Within binary-encounter-Bethe (BEB) theory on G0W0 levels//ωB97X-D3(BJ), gaseous Mg(OiPr)2 (name: diisopropoxomagnesium) (remark: not checked against measurements) is found to have a total electron-impact ionization cross section at 70 eV of 24.2 Å², a total electron-impact ionization cross section at 100 eV of 23.6 Å², a total electron-impact ionization cross section at 200 eV of 18.8 Å², a total electron-impact ionization cross section at 500 eV of 11.1 Å² and a total electron-impact ionization cross section at 1000 eV of 6.71 Å².
Within binary-encounter-Bethe (BEB) theory on G0W0 levels//ωB97X-D3(BJ), gaseous Te(vinyl) (name: vinyltellurium) (remark: not checked against measurements) is found to have a total electron-impact ionization cross section at 70 eV of 10.9 Å², a total electron-impact ionization cross section at 100 eV of 10.1 Å², a total electron-impact ionization cross section at 200 eV of 7.48 Å², a total electron-impact ionization cross section at 500 eV of 4.17 Å² and a total electron-impact ionization cross section at 1000 eV of 2.48 Å².